LaY2ScSb4 in P2/m
functional: r²SCAN+rVV10
number of electrons in occupied 5d states per La atom: 2.1
number of electrons in occupied 4f states per La atom: 0.2
barycentre of the filled part of the La 4f band referenced to the Fermi energy: -1.46 eV
number of electrons in occupied 4d states per Y atom: 2.0
number of electrons in occupied 3d states per Sc atom: 1.7
barycentre of the filled part of the Sc 3d band referenced to the Fermi energy: -1.90 eV

Br₆InPmSn in No. 163
functional: r²SCAN+rVV10
in-plane electron effective mass m*_ab: 2.5 m_e
electron effective mass along the c axis: 1.3 m_e